DFT results

With vdW-DF3-opt2, we obtain for Si5Sn (I-4m2) a bulk modulus B0 of 78 GPa.